Computed values

## AlN, zinc–yttrium defect pair (Zn(Al)–Y(Al)), charge +1, spin 1, about C1 symmetry, nucleus: Al with 4 N at 1.85 to 1.88 Å, 1.87 Å from the atom with the most spin
HSE06 results
quadrupole coupling constant CQ(²⁷Al): -5.13 MHz
asymmetry parameter of the electric-field-gradient (EFG) tensor: 0.86
local spin population from Voronoi analysis: -0.004 electrons
l = 0 projected spin population in the atom's PAW sphere: -0.003 electrons
PAW-sphere p spin population of the atom: -0.005 electrons
d-orbital spin population in the atom's PAW sphere: 0.003 electrons

## α-Al2O3 (R-3c), Cl on O's site next to Zn on Al's site, charge +1, spin 1/2, about C1 symmetry, nucleus: Al with 6 O at 1.82 to 2.01 Å, 1.87 Å from the atom with the most spin
PBEsol on HSE06 geometries results
quadrupole coupling constant CQ(²⁷Al): -3.11 MHz
local spin population from Voronoi analysis: -0.005 electrons